Simulation summary

When MoHg₆Mg₇Te₁₃I [No. 146] is calculated with r²SCAN+rVV10, the largest site-resolved magnetic moment is 3.08 Bohr magnetons, the volume magnetization μ0M is 0.00 T, the magnitude of the spin polarization at the Fermi level is 0.00 % and the energy gain of the FM state over the most stable alternative spin configuration is -13 meV per magnetic atom.